{"compound": "ordered Hf0.75Zr0.25H2", "space_group": "I4/mmm", "method": "LAK", "remark": "doubtful: it includes the strain energy of another functional's geometry", "energy of mixing from ZrH2 and HfH2 in the I4/mmm structure [meV/atom]": -1.731}